Within r²SCAN with HSE06 band edges, a Be substitutional on Al (BeAl) in ordered Ga0.875Al0.125As (space group F-43m) (ordered alloy, chemical potentials referenced to the elemental phases) (remark: not checked against measurements) is found to have a defect formation enthalpy with the Fermi energy at midgap of 0.62 eV and a lowest-formation-energy charge state at midgap of -1 e.
Interstitial K in YAl3N4 (space group Cm) (an ordered alloy, with the pure elements as reservoirs) was studied in r²SCAN with HSE06 band edges (remark: a lower state may be missing; not converged with the cell's size; not checked against measurements), where its defect formation enthalpy with the Fermi energy at midgap equals 2.98 eV and its lowest-formation-energy charge state at midgap equals 1 e.
A Pb substitutional on Zn (PbZn) in zinc-blende ZnS (space group F-43m) (μi = μi(pure element) for every species) was studied in r²SCAN with HSE06 band edges (remark: not checked against measurements), where its defect formation enthalpy with the Fermi energy at midgap equals 2.28 eV and its lowest-formation-energy charge state at midgap equals 0.00 e.
Interstitial Mg (Mg_i) in BiSbTe3 (space group P2/m) (ordered alloy, chemical potentials referenced to the elemental phases) was studied in rev-vdW-DF2 with HSE06 band edges (remark: an unsure finite-size correction; a lower state may be missing; not checked against measurements), where its defect formation enthalpy with the Fermi energy at midgap equals -0.74 eV and its lowest-formation-energy charge state at midgap equals 2 e.
Within hybrid DFT (HSE06), an Ir substitutional on As (IrAs) in α-As2Te3 (4i Wyckoff site, 6 Te neighbours, mean distance 2.87 Å, chemical potentials set to the elemental phases) (remark: a lower state may be missing; a hybrid suits this metal reservoir poorly; not checked against measurements) is found to have a defect formation enthalpy with the Fermi energy at midgap of -1.32 eV, a lowest-formation-energy charge state at midgap of 0.00 e and a formation energy (charge 0, Fermi level at VBM) of -1.32 eV.
Within r²SCAN with HSE06 band edges, Ce on In's site in InAl7N8 (space group Cm) (an ordered alloy, with the pure elements as reservoirs) (remark: not checked against measurements) is found to have a defect formation enthalpy with the Fermi energy at midgap of -1.06 eV and a lowest-formation-energy charge state at midgap of 1 e.
Re on Cd's site in zinc-blende CdTe (space group F-43m) (with the pure elements as reservoirs) was studied in rev-vdW-DF2 with HSE06 band edges (remark: not checked against measurements), where its defect formation enthalpy with the Fermi energy at midgap equals 4.17 eV and its lowest-formation-energy charge state at midgap equals 1 e.
Within rev-vdW-DF2 with HSE06 band edges, a W substitutional on Zn (WZn) in ordered Mg0.5Zn0.5O (space group Pmc21) (ordered alloy, chemical potentials referenced to the elemental phases) (remark: an unsure finite-size correction; not checked against measurements) is found to have a defect formation enthalpy with the Fermi energy at midgap of 0.63 eV and a lowest-formation-energy charge state at midgap of 3 e.
Interstitial Mn (Mn_i) in sphalerite ZnSe (μi = μi(pure element) for every species) was studied in hybrid DFT (HSE06) (remark: a lower state may be missing; a hybrid suits this metal reservoir poorly; not checked against measurements), where its defect formation enthalpy with the Fermi energy at midgap equals 0.44 eV, its lowest-formation-energy charge state at midgap equals 2 e, its formation energy (charge +2, Fermi level at VBM) equals -1.98 eV and its formation energy (charge +1, Fermi level at VBM) equals 0.04 eV.
Within rev-vdW-DF2 with HSE06 band edges, Mo on Ti's site in rhombohedral BaTiO3 (space group R3m) (with the pure elements as reservoirs) (remark: not checked against measurements) is found to have a defect formation enthalpy with the Fermi energy at midgap of 2.24 eV and a lowest-formation-energy charge state at midgap of 2 e.
Interstitial N (N_i) in ordered Ga0.25Al0.75P (space group P-43m) (ordered alloy, chemical potentials referenced to the elemental phases) was studied in r²SCAN with HSE06 band edges (remark: a lower state may be missing; not checked against measurements), where its defect formation enthalpy with the Fermi energy at midgap equals 1.64 eV and its lowest-formation-energy charge state at midgap equals 0.00 e.
Within hybrid DFT (HSE06), Ba on Al's site in luzonite Ga3AlAs4 (space group P-43m) (an ordered alloy, with the pure elements as reservoirs) (remark: not checked against measurements) is found to have a defect formation enthalpy with the Fermi energy at midgap of 2.16 eV, a lowest-formation-energy charge state at midgap of -1 e, a formation energy (charge +1, Fermi level at VBM) of 2.03 eV, a formation energy (charge 0, Fermi level at VBM) of 2.32 eV and a formation energy (charge -1, Fermi level at VBM) of 2.99 eV.
An Ag substitutional on Ga (AgGa) in ordered Ga0.75Al0.25P (space group P-43m) (ordered alloy, chemical potentials referenced to the elemental phases) was studied in r²SCAN with HSE06 band edges (remark: not checked against measurements), where its defect formation enthalpy with the Fermi energy at midgap equals 2.56 eV and its lowest-formation-energy charge state at midgap equals -1 e.
A Cd substitutional on Li (CdLi) in ferroelectric LiNbO3 (μi = μi(pure element) for every species) was studied in r²SCAN with HSE06 band edges (remark: not checked against measurements), where its defect formation enthalpy with the Fermi energy at midgap equals 1.78 eV and its lowest-formation-energy charge state at midgap equals 1 e.
Within hybrid DFT (HSE06), interstitial Ar (Ar_i) in B4C (space group Cm) (μi = μi(pure element) for every species) (remark: a lower state may be missing; the guest may have taken a host atom's site; not checked against measurements) is found to have a defect formation enthalpy with the Fermi energy at midgap of 11.65 eV, a lowest-formation-energy charge state at midgap of 0.00 e, a formation energy (charge +2, Fermi level at VBM) of 8.68 eV, a formation energy (charge 0, Fermi level at VBM) of 11.65 eV and a formation energy (charge -2, Fermi level at VBM) of 17.59 eV.
Within r²SCAN with HSE06 band edges, a Ca substitutional on Te (CaTe) in paratellurite (TeO2) (μi = μi(pure element) for every species) (remark: not converged with the cell's size; not checked against measurements) is found to have a defect formation enthalpy with the Fermi energy at midgap of -4.62 eV and a lowest-formation-energy charge state at midgap of -2 e.
A W substitutional on Al (WAl) in ordered In0.25Al0.75As (space group P-43m) (ordered alloy, chemical potentials referenced to the elemental phases) was studied in r²SCAN with HSE06 band edges (remark: not checked against measurements), where its defect formation enthalpy with the Fermi energy at midgap equals 3.87 eV and its lowest-formation-energy charge state at midgap equals 1 e.
Interstitial Cr (Cr_i) in monoclinic As2Se3 (μi = μi(pure element) for every species) was studied in hybrid DFT (HSE06) (remark: a lower state may be missing; a hybrid suits this metal reservoir poorly; not checked against measurements), where its defect formation enthalpy with the Fermi energy at midgap equals -0.27 eV, its lowest-formation-energy charge state at midgap equals 2 e, its formation energy (charge +2, Fermi level at VBM) equals -2.30 eV, its formation energy (charge +1, Fermi level at VBM) equals -1.03 eV and its formation energy (charge -2, Fermi level at VBM) equals 3.59 eV.
An Ir substitutional on C (IrC) in Si2CN4 (space group Aea2) (μi = μi(pure element) for every species) was studied in rev-vdW-DF2 with HSE06 band edges (remark: not converged with the cell's size; not checked against measurements), where its defect formation enthalpy with the Fermi energy at midgap equals 4.43 eV and its lowest-formation-energy charge state at midgap equals -1 e.
Within r²SCAN with HSE06 band edges, a Ta substitutional on Mg (TaMg) in ordered Mg0.125Zn0.875Se (space group F-43m) (ordered alloy, chemical potentials referenced to the elemental phases) (remark: not checked against measurements) is found to have a defect formation enthalpy with the Fermi energy at midgap of 3.25 eV and a lowest-formation-energy charge state at midgap of 1 e.
Interstitial Au (Au_i) in zinc-blende AlP (μi = μi(pure element) for every species) was studied in rev-vdW-DF2 with HSE06 band edges (remark: a lower state may be missing; not checked against measurements), where its defect formation enthalpy with the Fermi energy at midgap equals 2.36 eV and its lowest-formation-energy charge state at midgap equals 1 e.
I on P's site in zinc-blende GaP (space group F-43m) (with the pure elements as reservoirs) was studied in hybrid DFT (HSE06) (remark: not checked against measurements), where its defect formation enthalpy with the Fermi energy at midgap equals 2.53 eV, its lowest-formation-energy charge state at midgap equals 2 e, its formation energy (charge +2, Fermi level at VBM) equals 0.27 eV, its formation energy (charge +1, Fermi level at VBM) equals 2.02 eV and its formation energy (charge 0, Fermi level at VBM) equals 3.82 eV.
Interstitial Pd (Pd_i) in ordered Mg0.5Zn0.5Se (space group P-4m2) (ordered alloy, chemical potentials referenced to the elemental phases) was studied in hybrid DFT (HSE06) (remark: a lower state may be missing; a hybrid suits this metal reservoir poorly; not checked against measurements), where its defect formation enthalpy with the Fermi energy at midgap equals 0.78 eV, its lowest-formation-energy charge state at midgap equals 0.00 e, its formation energy (charge +2, Fermi level at VBM) equals -0.14 eV, its formation energy (charge +1, Fermi level at VBM) equals -0.02 eV and its formation energy (charge 0, Fermi level at VBM) equals 0.78 eV.
Within r²SCAN+rVV10 with HSE06 band edges, a Rh substitutional on Mo (RhMo) in 3R-MoS2 (μi = μi(pure element) for every species) (remark: not checked against measurements) is found to have a defect formation enthalpy with the Fermi energy at midgap of 4.07 eV and a lowest-formation-energy charge state at midgap of 0.00 e.
Within hybrid DFT (HSE06), a Zr substitutional on Ta (ZrTa) in ferroelectric LiTaO3 (space group R3c) (μi = μi(pure element) for every species) (remark: a hybrid suits this metal reservoir poorly; not checked against measurements) is found to have a defect formation enthalpy with the Fermi energy at midgap of -0.11 eV and a formation energy (charge +3, Fermi level at VBM) of -2.14 eV.
Within hybrid DFT (HSE06), interstitial Ar (Ar_i) in 2H-MoSe2 (space group P63/mmc) (μi = μi(pure element) for every species) (remark: a lower state may be missing; not checked against measurements) is found to have a defect formation enthalpy with the Fermi energy at midgap of 3.71 eV, a lowest-formation-energy charge state at midgap of 0.00 e and a formation energy (charge 0, Fermi level at VBM) of 3.71 eV.
Within hybrid DFT (HSE06), interstitial Pd (Pd_i) in rock-salt PbSe (μi = μi(pure element) for every species) (remark: a lower state may be missing; a hybrid suits this metal reservoir poorly; not checked against measurements) is found to have a defect formation enthalpy with the Fermi energy at midgap of 0.47 eV, a lowest-formation-energy charge state at midgap of 0.00 e and a formation energy (charge 0, Fermi level at VBM) of 0.47 eV.
Within rev-vdW-DF2 with HSE06 band edges, a Sr substitutional on W (SrW) in WO3 (space group P21/c) (μi = μi(pure element) for every species) (remark: not converged with the cell's size; not checked against measurements) is found to have a defect formation enthalpy with the Fermi energy at midgap of 5.97 eV and a lowest-formation-energy charge state at midgap of 0.00 e.
Within r²SCAN with HSE06 band edges, a Rh substitutional on Zr (RhZr) in Pb2ZrTiO6 (space group R3m) (μi = μi(pure element) for every species) (remark: not checked against measurements) is found to have a defect formation enthalpy with the Fermi energy at midgap of 8.09 eV and a lowest-formation-energy charge state at midgap of -1 e.
Rh on Bi's site in rhombohedral Bi2Te3 (space group R-3m) (with the pure elements as reservoirs) was studied in hybrid DFT (HSE06) (remark: a hybrid suits this metal reservoir poorly; not checked against measurements), where its defect formation enthalpy with the Fermi energy at midgap equals -0.19 eV, its lowest-formation-energy charge state at midgap equals 0.00 e and its formation energy (charge 0, Fermi level at VBM) equals -0.19 eV.
Sc on Ge's site in alpha-GeSe (space group Pnma) (with the pure elements as reservoirs) was studied in hybrid DFT (HSE06) (remark: a hybrid suits this metal reservoir poorly; not checked against measurements), where its defect formation enthalpy with the Fermi energy at midgap equals -2.78 eV, its lowest-formation-energy charge state at midgap equals 1 e, its formation energy (charge +1, Fermi level at VBM) equals -3.46 eV, its formation energy (charge 0, Fermi level at VBM) equals -2.23 eV and its formation energy (charge -1, Fermi level at VBM) equals -0.92 eV.
Within r²SCAN with HSE06 band edges, interstitial Co (Co_i) in Aurivillius-phase SrBi2Ta2O9 (space group Cmc21) (μi = μi(pure element) for every species) (remark: a lower state may be missing; not checked against measurements) is found to have a defect formation enthalpy with the Fermi energy at midgap of 0.08 eV and a lowest-formation-energy charge state at midgap of 3 e.